{"compound": "bare monoclinic HfO2(-111)", "system": "surface O atom (bonded to 3 Hf, and to Cl of the adsorbate; 0.5 Å below the adsorbate-free surface's top heavy atom) beside intact adsorbed ClF3, coverage 0.76 per nm²", "method": "PBEsol ΔSCF on r²SCAN+rVV10 geometries", "remark": "its lab check passed, but had no case like this; at best metastable, as a reacted form is lower", "core-level O 1s binding energy (from the vacuum level of the adsorbate-free surface, calibrated to one measured line) [eV]": 536.41, "core-level O 1s binding-energy shift (relative to the substrate's own line) [eV]": 0.75}